First-principles data

| Crystal | Symmetry | System | Method | Remark | Result |
|---|---|---|---|---|---|
| PtPdSi2 | Pmn2_1, #31 | - | TPSS | doubtful: it includes the strain energy of another functional's geometry | formation enthalpy -0.6 eV per atom |
| ordered MgSn0.5Si0.5O3 | R3, #146 | (0001) biaxial strain, ε = -1.5% | DFT-PBE | doubtful | harmonic average of the effective mass of holes over crystal directions 2.045 m_0 |